Relaxed structures from a DFT study of a Ge vacancy near the interface of SiO2 on Si0.5Ge0.5(001) strained to Si

They can include metastable forms and reference structures, such as a clean host or a free molecule. Learned potentials proposed many of the starting structures, and made any amorphous part.

A periodic cell (Ge43H6O69Si89, charge -4), relaxed in r2SCAN:
207
Lattice="10.8886 0 0 0 10.8886 0 0.5626 0.159 30.5215" pbc="T T T"
O 8.449 2.655 0.272
Si 3.776 9.216 0.518
Si 1.023 7.747 0.576
Si 4.383 4.206 0.729
Si 9.451 8.825 0.714
Si 1.387 1.123 0.78
Si 7.38 1.487 0.776
Si 7.573 7.288 0.774
Si 9.479 3.824 0.865
O 1.667 6.384 1.291
Ge 5.636 8.249 1.848
Si 8.478 10.676 2.042
Ge 0.207 2.658 2.134
Ge 5.765 2.759 2.075
Si 2.787 5.443 2.059
Si 8.408 5.514 2.095
Si 2.776 10.671 2.091
Ge 9.962 7.067 3.231
Ge 4.19 1.308 3.322
Ge 4.293 6.802 3.344
Si 1.382 9.186 3.283
Si 6.965 9.521 3.421
Ge 9.715 1.227 3.503
Si 1.565 4.045 3.5
Si 7.089 4.131 3.478
Si 8.376 8.143 4.738
Si 2.931 2.69 4.823
Si 8.397 2.718 4.834
Ge 5.618 5.403 4.833
Ge 0.154 5.479 4.79
Si 2.909 8.177 4.753
Ge 0.238 10.671 4.809
Ge 5.588 10.863 4.809
Ge 1.57 1.274 6.191
Ge 7.013 1.352 6.212
Si 4.239 4.05 6.231
Si 9.725 4.071 6.218
Ge 1.63 6.772 6.205
Ge 7.046 6.804 6.205
Si 4.219 9.486 6.202
Si 9.649 9.465 6.223
Ge 0.207 2.709 7.611
Ge 5.646 2.743 7.635
Si 2.909 5.379 7.634
Si 8.348 5.373 7.603
Ge 0.198 8.153 7.601
Ge 5.633 8.183 7.615
Si 2.898 10.811 7.619
Si 8.339 10.829 7.61
Ge 4.227 1.332 9.004
Ge 9.665 1.333 9.039
Si 1.591 4.036 9.039
Ge 4.239 6.78 9.047
Ge 9.694 6.751 9.01
Si 1.558 9.495 9.034
Si 7.006 9.521 9.037
Si 7.036 4.069 9.051
Si 2.932 2.72 10.439
Ge 11.079 5.357 10.433
Si 2.892 8.182 10.44
Si 8.348 8.152 10.386
Ge 5.604 10.856 10.427
Si 8.345 2.729 10.464
Ge 5.647 5.391 10.457
Ge 11.063 10.817 10.453
Ge 1.604 1.326 11.839
Ge 1.578 6.755 11.838
Si 9.635 9.465 11.811
Si 4.191 9.56 11.828
Ge 6.954 1.376 11.873
Si 4.255 4.055 11.856
Si 9.69 4.056 11.864
Ge 7.046 6.795 11.853
Ge 11.11 2.724 13.235
Si 2.944 5.386 13.232
Ge 10.994 8.108 13.209
Ge 5.616 8.245 13.181
Si 8.264 10.78 13.166
Si 8.369 5.397 13.264
Si 2.899 10.856 13.302
Ge 5.591 2.788 13.371
Ge 9.642 1.237 14.494
Si 1.627 4.068 14.639
Ge 4.278 6.848 14.611
Si 1.492 9.442 14.558
Si 7.056 4.149 14.743
Si 6.945 9.537 14.669
Ge 4.175 1.392 14.822
Ge 9.651 6.766 14.763
Si 10.946 10.692 15.852
Si 8.406 2.652 15.951
Si 2.824 8.169 15.959
Ge 11.166 5.383 16.073
Ge 5.84 5.707 16.097
Si 8.283 8.235 16.074
Si 3.048 3.006 16.2
Ge 5.654 10.897 16.16
O 1.082 0.833 16.628
Si 10.109 3.605 17.224
Si 4.246 4.619 17.334
Si 4.005 9.612 17.332
Si 7.352 1.16 17.409
Si 1.859 6.575 17.384
Si 9.441 9.751 17.354
Si 0.83 1.999 17.712
O 2.328 2.639 17.701
Ge 6.954 7.172 17.761
O 3.101 5.648 17.951
O 8.441 10.932 17.963
H 3.114 10.538 18.091
O 5.034 3.979 18.628
H 9.687 3.988 18.588
O 6.837 2.006 18.73
O 1.125 7.189 18.723
O 10.009 8.96 18.703
Si 5.346 8.549 18.862
O 0.405 1.258 19.102
Si 6.339 3.402 19.368
Si 10.649 7.661 19.43
O 7.566 4.469 19.465
O 9.606 6.408 19.495
Si 8.013 6.037 19.644
O 5.944 9.833 19.749
O 4.717 7.551 20.034
Si 10.937 1.24 20.658
O 5.847 3.104 20.876
O 11.052 8.127 20.941
O 9.334 1.169 20.977
O 7.745 6.346 21.249
Si 5.63 10.405 21.224
O 4.637 0.79 21.298
O 0.65 2.585 21.302
O 0.69 10.768 21.29
O 3.253 2.971 21.54
Si 4.539 7.68 21.633
Si 4.722 2.349 21.736
Si 10.908 9.419 21.893
O 7.022 10.909 21.859
O 1.585 4.96 21.972
O 3.019 7.275 22.027
Si 8.585 0.255 22.097
Si 1.793 3.343 22.139
O 4.915 9.205 22.066
O 9.322 9.7 22.119
O 5.493 6.67 22.45
Si 6.998 6.139 22.671
Si 2.329 6.082 22.873
O 6.973 4.585 23.157
O 5.219 2.537 23.271
O 0.716 9.143 23.319
O 8.755 0.978 23.524
O 1.591 2.831 23.657
O 3.476 5.263 23.668
O 7.652 7.025 23.862
O 1.338 6.699 23.981
Si 6.202 3.517 24.114
H 2.006 3.284 24.4
Si 0.615 8.048 24.502
O 9.979 7.673 24.79
O 7.232 2.582 24.93
Si 8.125 1.231 24.986
O 5.322 4.345 25.192
Si 3.92 5.141 25.214
Si 8.508 7.22 25.227
O 7.218 10.828 25.399
O 4.083 6.613 25.84
O 1.287 8.625 25.83
O 2.72 4.278 25.884
O 9.379 1.474 25.969
O 8.554 5.789 25.992
O 7.93 8.402 26.182
O 5.424 8.888 26.195
H 2.804 10.588 26.258
Si 6.868 9.613 26.437
O 0.71 2.829 26.773
Si 4.547 7.725 26.934
Si 2.119 9.481 26.935
Si 10.117 2.265 27.179
Si 1.995 3.705 27.231
O 9.217 3.588 27.466
Si 8.868 5.176 27.475
O 3.236 8.451 27.54
O 3.066 2.727 27.931
O 5.185 4.277 27.947
O 6.874 10.277 27.904
O 10.114 6.033 28.045
O 5.416 6.936 28.046
O 1.126 10.082 28.042
O 1.626 4.973 28.146
O 5.373 1.574 28.268
O 7.531 5.359 28.342
O 10.277 1.174 28.356
Si 4.535 2.92 28.592
Si 5.964 5.528 28.661
Si 6.123 0.32 29.028
Si 11.369 5.722 29.053
Si 10.988 10.782 29.104
O 1.066 7.08 29.664
O 9.95 9.676 29.653
O 5.035 10.317 29.794
O 7.266 0.976 29.95
H 7.841 7.174 29.865
O 10.831 4.61 30.082
O 4.425 3.223 30.164
O 5.699 5.469 30.247
H 2.682 2.029 30.286
O 0.873 0.422 30.395

A periodic cell (Ge43H6O69Si89, charge -4), relaxed in r2SCAN:
207
Lattice="10.8886 0 0 0 10.8886 0 0.5626 0.159 30.5215" pbc="T T T"
O 2.61 8.347 0.133
O 8.416 2.625 0.278
Si 4.295 4.29 0.72
Si 9.558 8.798 0.718
Si 3.843 9.335 0.65
Si 1.375 1.143 0.788
Si 7.355 1.462 0.79
Si 7.624 7.293 0.768
Si 1.206 7.616 0.768
Si 9.467 3.768 0.882
Si 2.622 5.594 1.924
Ge 5.643 8.187 1.862
Ge 5.707 2.781 2.042
Si 8.402 5.488 2.079
Si 8.482 10.653 2.051
Ge 0.17 2.625 2.173
Si 2.752 10.738 2.156
Ge 9.939 7.018 3.238
Si 1.38 9.125 3.237
Ge 4.236 6.754 3.315
Ge 4.195 1.351 3.35
Si 1.544 4.105 3.431
Si 6.942 9.502 3.414
Ge 9.69 1.193 3.531
Si 7.065 4.108 3.458
Si 8.339 8.097 4.728
Si 2.901 8.156 4.746
Si 2.886 2.73 4.795
Si 8.369 2.698 4.836
Ge 0.118 5.448 4.798
Ge 5.584 5.373 4.816
Ge 0.212 10.609 4.796
Ge 5.574 10.856 4.81
Ge 1.543 1.263 6.154
Ge 6.994 1.338 6.22
Si 4.209 4.037 6.229
Si 9.693 4.047 6.223
Ge 1.603 6.753 6.197
Ge 7.002 6.78 6.199
Si 9.613 9.425 6.216
Si 4.198 9.475 6.196
Ge 0.181 2.679 7.605
Ge 5.613 2.726 7.634
Si 2.884 5.366 7.635
Si 8.315 5.358 7.598
Ge 0.167 8.128 7.601
Ge 5.603 8.167 7.616
Si 2.87 10.808 7.6
Si 8.32 10.808 7.609
Ge 4.198 1.314 9.002
Ge 9.643 1.312 9.038
Si 1.566 4.014 9.032
Si 7.008 4.054 9.046
Ge 9.664 6.728 9.01
Ge 4.21 6.767 9.049
Si 1.531 9.486 9.017
Si 6.983 9.502 9.034
Si 2.908 2.706 10.437
Ge 11.054 5.332 10.43
Si 8.326 8.136 10.383
Si 2.864 8.178 10.429
Ge 5.578 10.836 10.42
Si 8.32 2.715 10.455
Ge 5.622 5.376 10.454
Ge 11.042 10.798 10.452
Ge 1.582 1.311 11.838
Ge 1.557 6.74 11.827
Si 9.612 9.449 11.812
Si 4.163 9.546 11.823
Ge 6.93 1.361 11.865
Si 4.231 4.039 11.853
Si 9.665 4.037 11.863
Ge 7.024 6.781 11.851
Ge 11.088 2.713 13.23
Si 2.922 5.373 13.222
Ge 10.98 8.099 13.201
Ge 5.592 8.234 13.176
Si 8.24 10.766 13.16
Si 8.348 5.381 13.258
Si 2.88 10.843 13.3
Ge 5.571 2.776 13.366
Ge 9.618 1.224 14.485
Si 1.61 4.057 14.632
Ge 4.256 6.836 14.608
Si 1.477 9.429 14.556
Si 7.036 4.138 14.739
Ge 9.634 6.757 14.749
Si 6.921 9.527 14.666
Ge 4.155 1.382 14.819
Si 10.925 10.68 15.841
Si 8.387 2.643 15.941
Si 2.812 8.163 15.959
Ge 11.15 5.376 16.063
Ge 5.825 5.699 16.094
Si 8.269 8.23 16.062
Si 3.031 3.001 16.195
Ge 5.633 10.887 16.161
O 1.061 0.832 16.605
Si 10.088 3.602 17.21
Si 4.232 4.612 17.333
Si 3.994 9.597 17.344
Si 9.423 9.745 17.346
Si 7.335 1.155 17.403
Si 1.844 6.566 17.377
Si 0.807 1.995 17.692
O 2.308 2.629 17.694
Ge 6.952 7.161 17.757
O 3.085 5.64 17.949
O 8.422 10.925 17.957
H 3.102 10.522 18.103
O 5.02 3.975 18.63
H 9.667 3.979 18.577
O 6.826 2.004 18.726
O 1.11 7.183 18.715
O 9.987 8.95 18.696
Si 5.355 8.54 18.867
O 0.368 1.251 19.077
Si 6.328 3.399 19.366
Si 10.636 7.657 19.423
O 7.554 4.467 19.473
O 9.598 6.401 19.504
Si 8.004 6.033 19.654
O 5.953 9.828 19.751
O 4.757 7.535 20.053
Si 10.925 1.246 20.638
O 5.842 3.101 20.877
O 11.046 8.132 20.93
O 9.329 1.183 20.99
Si 5.639 10.405 21.224
O 4.638 0.785 21.291
O 0.65 2.595 21.262
O 7.75 6.335 21.267
O 0.688 10.778 21.266
O 3.25 2.965 21.537
Si 4.564 7.679 21.648
Si 4.717 2.342 21.732
O 1.591 4.967 21.938
Si 10.914 9.429 21.876
O 7.025 10.915 21.868
O 3.039 7.276 22.024
Si 8.588 0.263 22.11
Si 1.785 3.349 22.113
O 4.928 9.209 22.073
O 9.331 9.711 22.127
O 5.515 6.688 22.494
Si 7.015 6.129 22.695
Si 2.329 6.082 22.85
O 6.969 4.569 23.163
O 5.212 2.524 23.27
O 0.746 9.157 23.29
O 8.758 0.979 23.544
O 1.558 2.847 23.631
O 3.466 5.253 23.65
O 1.324 6.698 23.947
O 7.692 6.977 23.905
Si 6.19 3.504 24.115
H 1.975 3.293 24.378
Si 0.642 8.066 24.474
O 10.002 7.735 24.792
O 7.215 2.574 24.943
Si 8.124 1.235 25.004
O 5.307 4.335 25.187
Si 3.908 5.135 25.195
Si 8.558 7.228 25.256
O 7.228 10.826 25.421
O 4.074 6.604 25.824
O 1.353 8.633 25.785
O 2.706 4.28 25.87
O 9.364 1.501 25.998
O 8.68 5.826 26.063
O 7.947 8.4 26.203
O 5.438 8.866 26.163
H 2.849 10.603 26.26
Si 6.87 9.599 26.437
O 0.731 2.798 26.77
Si 4.559 7.71 26.912
Si 2.156 9.485 26.911
Si 10.135 2.269 27.204
Si 2.009 3.686 27.22
O 9.282 3.616 27.522
O 3.261 8.451 27.526
Si 8.94 5.208 27.555
O 3.1 2.714 27.897
O 6.835 10.246 27.913
O 5.251 4.25 27.953
O 5.436 6.918 28.015
O 1.132 10.067 27.998
O 1.645 4.937 28.158
O 10.164 6.053 28.202
O 5.359 1.554 28.344
O 10.295 1.163 28.37
O 7.569 5.38 28.372
Si 4.543 2.927 28.605
Si 5.993 5.527 28.66
Si 6.116 0.285 29.053
Si 11.023 10.763 29.088
Si 0.551 5.642 29.157
O 10.005 9.648 29.655
O 5.038 10.262 29.83
O 1.238 6.876 29.904
H 7.863 7.221 29.858
O 7.273 0.909 29.971
O 10.885 4.468 30.104
O 4.362 3.293 30.156
O 5.692 5.5 30.243
H 2.667 2.092 30.327
O 0.95 0.386 30.361

A periodic cell (Ge43H6O69Si89, charge -3, net moment 1 μB), relaxed in r2SCAN:
207
Lattice="10.8886 0 0 0 10.8886 0 0.5626 0.159 30.5215" pbc="T T T"
O 8.443 2.659 0.266
Si 3.751 9.236 0.537
Si 1.053 7.749 0.559
Si 4.387 4.209 0.721
Si 9.471 8.825 0.708
Si 1.383 1.13 0.777
Si 7.382 1.484 0.77
Si 7.582 7.288 0.768
Si 9.473 3.829 0.859
O 1.684 6.403 1.303
Ge 5.627 8.238 1.841
Si 8.493 10.681 2.041
Ge 0.201 2.664 2.129
Ge 5.766 2.76 2.07
Si 2.797 5.446 2.062
Si 8.404 5.516 2.097
Si 2.761 10.688 2.11
Ge 9.96 7.068 3.226
Ge 4.194 1.318 3.325
Si 1.377 9.189 3.292
Ge 4.297 6.8 3.352
Si 6.959 9.528 3.405
Ge 9.716 1.236 3.505
Si 1.562 4.051 3.494
Si 7.085 4.132 3.48
Si 8.371 8.146 4.725
Si 2.929 2.699 4.819
Si 8.397 2.724 4.834
Ge 5.62 5.404 4.839
Ge 0.154 5.486 4.785
Si 2.913 8.181 4.753
Ge 0.234 10.68 4.81
Ge 5.591 10.87 4.805
Ge 1.572 1.28 6.188
Ge 7.016 1.356 6.211
Si 4.238 4.053 6.233
Si 9.725 4.079 6.215
Ge 1.631 6.774 6.203
Ge 7.048 6.81 6.202
Si 4.223 9.492 6.201
Si 9.643 9.468 6.218
Ge 0.208 2.712 7.608
Ge 5.645 2.743 7.634
Si 2.909 5.384 7.639
Si 8.35 5.381 7.604
Ge 0.195 8.154 7.596
Ge 5.634 8.187 7.615
Si 2.899 10.818 7.617
Si 8.338 10.834 7.616
Ge 4.228 1.337 9.003
Ge 9.67 1.339 9.035
Si 1.588 4.037 9.037
Si 7.033 4.073 9.047
Ge 4.244 6.787 9.045
Ge 9.698 6.755 9.009
Si 1.554 9.498 9.027
Si 7.002 9.524 9.039
Si 2.931 2.72 10.438
Ge 11.076 5.357 10.432
Si 2.89 8.185 10.437
Si 8.348 8.151 10.384
Ge 11.063 10.822 10.449
Ge 5.599 10.862 10.431
Si 8.345 2.734 10.459
Ge 5.644 5.395 10.456
Ge 1.6 1.33 11.84
Ge 1.578 6.755 11.835
Si 9.635 9.467 11.807
Si 4.194 9.558 11.834
Ge 6.955 1.38 11.868
Si 4.255 4.056 11.855
Si 9.693 4.055 11.867
Ge 7.046 6.796 11.854
Ge 11.105 2.718 13.241
Si 2.943 5.387 13.237
Ge 10.993 8.106 13.202
Ge 5.615 8.237 13.183
Si 8.261 10.782 13.165
Si 8.371 5.398 13.27
Si 2.897 10.861 13.307
Ge 5.593 2.785 13.364
Ge 9.638 1.235 14.495
Si 1.623 4.063 14.641
Ge 4.283 6.843 14.612
Si 1.487 9.436 14.554
Si 7.052 4.142 14.739
Si 6.942 9.53 14.664
Ge 4.186 1.39 14.814
Ge 9.658 6.769 14.757
Si 10.948 10.694 15.853
Si 8.403 2.649 15.953
Si 2.822 8.161 15.959
Ge 11.159 5.377 16.077
Ge 5.837 5.7 16.103
Si 8.28 8.226 16.076
Si 3.045 2.993 16.203
Ge 5.649 10.888 16.161
O 1.085 0.84 16.616
Si 10.106 3.599 17.232
Si 4.248 4.603 17.34
Si 4.001 9.605 17.335
Si 7.345 1.158 17.411
Si 1.853 6.57 17.387
Si 9.445 9.742 17.356
Si 0.828 1.993 17.716
O 2.325 2.636 17.703
Ge 6.95 7.171 17.77
O 3.094 5.634 17.931
O 8.438 10.925 17.94
H 3.102 10.543 18.066
O 5.033 3.968 18.631
H 9.681 3.985 18.593
O 6.836 2.001 18.73
O 1.125 7.185 18.723
O 10.012 8.952 18.698
Si 5.34 8.547 18.871
O 0.389 1.24 19.09
Si 6.339 3.397 19.376
Si 10.65 7.657 19.437
O 7.564 4.468 19.455
O 9.605 6.405 19.491
Si 8.014 6.032 19.652
O 5.939 9.834 19.743
O 4.715 7.545 20.035
Si 10.938 1.236 20.656
O 5.854 3.101 20.881
O 11.052 8.126 20.942
O 9.337 1.172 20.983
Si 5.632 10.406 21.225
O 4.639 0.79 21.295
O 0.663 2.587 21.273
O 7.745 6.34 21.25
O 0.695 10.766 21.285
O 3.26 2.977 21.537
Si 4.538 7.677 21.638
Si 4.723 2.348 21.742
Si 10.912 9.42 21.897
O 7.026 10.908 21.85
O 1.587 4.963 21.962
O 3.018 7.276 22.027
Si 8.588 0.255 22.103
Si 1.796 3.345 22.128
O 4.919 9.203 22.062
O 9.327 9.702 22.12
O 5.494 6.667 22.449
Si 6.998 6.135 22.677
Si 2.326 6.082 22.871
O 6.972 4.581 23.159
O 5.221 2.533 23.275
O 0.723 9.144 23.319
O 8.749 0.974 23.532
O 1.582 2.828 23.641
O 3.472 5.262 23.665
O 7.654 7.023 23.865
O 1.332 6.698 23.977
Si 6.201 3.516 24.119
H 1.992 3.275 24.391
Si 0.617 8.049 24.502
O 9.979 7.685 24.791
O 7.228 2.582 24.939
Si 8.121 1.231 24.995
O 5.319 4.347 25.192
Si 3.916 5.14 25.21
Si 8.512 7.223 25.229
O 7.215 10.828 25.414
O 4.074 6.611 25.84
O 1.292 8.623 25.83
O 2.718 4.275 25.882
O 9.376 1.476 25.978
O 8.566 5.792 25.994
O 7.927 8.398 26.188
O 5.421 8.883 26.192
H 2.808 10.59 26.257
Si 6.863 9.607 26.441
O 0.71 2.827 26.776
Si 4.543 7.721 26.932
Si 2.123 9.481 26.932
Si 10.117 2.269 27.183
Si 1.996 3.703 27.228
O 9.224 3.594 27.479
Si 8.876 5.182 27.478
O 3.237 8.453 27.546
O 3.067 2.727 27.933
O 5.199 4.267 27.95
O 6.857 10.259 27.916
O 5.41 6.931 28.047
O 1.131 10.082 28.043
O 1.631 4.971 28.149
O 10.119 6.042 28.055
O 5.366 1.563 28.284
O 7.538 5.371 28.346
O 10.278 1.178 28.365
Si 4.536 2.917 28.593
Si 5.969 5.527 28.656
Si 6.109 0.305 29.035
Si 11.38 5.728 29.051
Si 10.993 10.785 29.099
O 1.094 7.085 29.661
O 9.959 9.675 29.657
O 5.013 10.304 29.804
H 7.86 7.175 29.859
O 7.252 0.952 29.967
O 10.84 4.63 30.096
O 4.42 3.228 30.165
O 5.703 5.472 30.246
H 2.686 2.032 30.288
O 0.879 0.414 30.398

A periodic cell (Ge43H6O69Si89, charge -3, net moment 1 μB), relaxed in r2SCAN:
207
Lattice="10.8886 0 0 0 10.8886 0 0.5626 0.159 30.5215" pbc="T T T"
O 2.607 8.346 0.142
O 8.416 2.626 0.283
Si 4.288 4.302 0.711
Si 1.205 7.601 0.747
Si 9.562 8.801 0.716
Si 3.843 9.335 0.652
Si 1.379 1.134 0.787
Si 7.354 1.462 0.784
Si 7.632 7.287 0.767
Si 9.468 3.77 0.877
Si 2.618 5.608 1.927
Ge 5.653 8.192 1.859
Ge 5.702 2.786 2.034
Si 8.404 5.486 2.083
Si 8.487 10.661 2.05
Ge 0.182 2.633 2.164
Si 2.749 10.732 2.166
Ge 9.939 7.021 3.243
Ge 4.194 1.357 3.346
Ge 4.237 6.768 3.312
Si 1.374 9.133 3.251
Si 1.543 4.114 3.432
Si 6.947 9.508 3.413
Ge 9.696 1.205 3.523
Si 7.057 4.111 3.454
Si 8.34 8.103 4.731
Si 2.902 8.165 4.75
Si 2.888 2.737 4.793
Si 8.369 2.704 4.83
Ge 5.579 5.381 4.81
Ge 0.118 5.453 4.8
Ge 0.209 10.621 4.795
Ge 5.576 10.864 4.805
Ge 1.545 1.268 6.149
Ge 6.997 1.342 6.217
Si 4.211 4.044 6.229
Si 9.693 4.051 6.221
Ge 1.606 6.757 6.196
Ge 6.998 6.784 6.195
Si 9.615 9.432 6.216
Si 4.202 9.485 6.195
Ge 0.181 2.68 7.601
Ge 5.617 2.729 7.63
Si 2.886 5.374 7.639
Si 8.315 5.364 7.598
Ge 0.171 8.132 7.599
Ge 5.604 8.171 7.614
Si 2.871 10.817 7.6
Si 8.32 10.814 7.614
Ge 4.201 1.323 8.998
Ge 9.648 1.318 9.037
Si 1.563 4.016 9.027
Si 7.005 4.058 9.045
Ge 9.669 6.733 9.005
Ge 4.216 6.776 9.047
Si 1.53 9.491 9.016
Si 6.979 9.505 9.034
Si 2.908 2.708 10.434
Ge 11.052 5.336 10.425
Si 8.327 8.136 10.38
Si 2.865 8.18 10.432
Ge 5.575 10.847 10.423
Si 8.322 2.719 10.455
Ge 5.62 5.383 10.455
Ge 11.043 10.806 10.451
Ge 1.58 1.317 11.839
Ge 1.555 6.741 11.826
Si 4.172 9.547 11.832
Si 9.614 9.451 11.807
Ge 6.931 1.366 11.863
Si 4.233 4.043 11.852
Si 9.671 4.039 11.865
Ge 7.025 6.784 11.853
Ge 11.086 2.707 13.239
Si 2.922 5.378 13.23
Ge 10.978 8.094 13.197
Ge 5.595 8.227 13.18
Si 8.239 10.769 13.161
Si 8.353 5.386 13.266
Si 2.88 10.851 13.306
Ge 5.574 2.774 13.361
Ge 9.617 1.223 14.489
Si 1.606 4.054 14.636
Ge 4.264 6.833 14.609
Si 1.473 9.424 14.552
Si 7.034 4.132 14.735
Ge 9.642 6.759 14.75
Si 6.922 9.521 14.662
Ge 4.168 1.38 14.814
Si 10.932 10.685 15.845
Si 8.385 2.64 15.946
Si 2.81 8.155 15.959
Ge 11.145 5.37 16.071
Ge 5.824 5.694 16.101
Si 8.267 8.22 16.069
Si 3.03 2.988 16.2
Ge 5.631 10.879 16.164
O 1.069 0.838 16.6
Si 10.087 3.595 17.221
Si 4.236 4.597 17.339
Si 3.991 9.591 17.345
Si 7.331 1.153 17.409
Si 1.84 6.562 17.383
Si 9.431 9.737 17.35
Si 0.809 1.989 17.702
O 2.307 2.629 17.698
Ge 6.946 7.162 17.769
O 3.081 5.627 17.93
O 8.423 10.919 17.936
H 3.088 10.528 18.074
O 5.023 3.964 18.631
H 9.662 3.979 18.583
O 6.828 1.999 18.728
O 1.113 7.18 18.718
O 9.996 8.945 18.692
Si 5.346 8.541 18.878
O 0.361 1.232 19.072
Si 6.331 3.394 19.375
Si 10.64 7.655 19.433
O 7.555 4.466 19.459
O 9.598 6.401 19.498
Si 8.008 6.028 19.662
O 5.946 9.832 19.745
O 4.748 7.533 20.052
Si 10.929 1.241 20.642
O 5.849 3.101 20.882
O 11.048 8.133 20.934
O 9.333 1.181 20.99
O 0.663 2.597 21.239
Si 5.638 10.408 21.225
O 4.64 0.789 21.287
O 7.747 6.331 21.265
O 0.694 10.775 21.269
O 3.256 2.973 21.532
Si 4.719 2.344 21.738
Si 4.558 7.678 21.652
O 1.588 4.969 21.94
Si 10.917 9.429 21.886
O 7.029 10.913 21.858
O 3.035 7.274 22.023
Si 8.591 0.262 22.112
Si 1.788 3.35 22.108
O 4.925 9.209 22.067
O 9.333 9.71 22.126
O 5.515 6.687 22.488
Si 7.013 6.127 22.699
Si 2.329 6.081 22.855
O 6.968 4.568 23.162
O 5.213 2.523 23.273
O 0.745 9.153 23.299
O 8.756 0.978 23.544
O 1.555 2.837 23.619
O 3.469 5.251 23.648
O 7.691 6.98 23.901
O 1.332 6.699 23.957
Si 6.192 3.504 24.119
H 1.968 3.276 24.371
Si 0.641 8.063 24.485
O 10.002 7.723 24.795
O 7.218 2.575 24.945
Si 8.121 1.232 25.005
O 5.309 4.335 25.19
Si 3.907 5.131 25.195
Si 8.553 7.226 25.257
O 7.221 10.825 25.417
O 4.067 6.6 25.826
O 1.341 8.636 25.799
O 2.705 4.27 25.864
O 9.359 1.489 26.005
O 8.665 5.822 26.063
O 7.945 8.402 26.202
O 5.435 8.863 26.157
H 2.85 10.602 26.256
Si 6.865 9.598 26.432
O 0.728 2.79 26.767
Si 4.557 7.708 26.909
Si 2.159 9.487 26.915
Si 10.132 2.264 27.203
Si 2.007 3.678 27.212
O 9.28 3.612 27.522
O 3.262 8.45 27.529
Si 8.934 5.202 27.551
O 3.096 2.71 27.898
O 6.826 10.247 27.91
O 5.247 4.251 27.956
O 5.44 6.92 28.012
O 1.15 10.077 28.015
O 1.642 4.93 28.151
O 10.16 6.051 28.195
O 10.295 1.162 28.377
O 5.358 1.56 28.361
O 7.569 5.375 28.381
Si 4.535 2.931 28.608
Si 5.992 5.529 28.657
Si 6.114 0.284 29.052
Si 0.548 5.638 29.141
Si 11.026 10.765 29.092
O 10.015 9.638 29.657
O 5.037 10.263 29.838
O 1.239 6.872 29.89
H 7.874 7.215 29.858
O 7.278 0.897 29.974
O 10.883 4.475 30.103
O 4.34 3.308 30.158
O 5.69 5.509 30.243
H 2.686 2.05 30.313
O 0.927 0.386 30.385
